We ran r2SCAN+U+rVV10 on CrSn2F6 in P-1 and found that its max. atomic-sphere spin moment ms is 3.10 Bohr magnetons.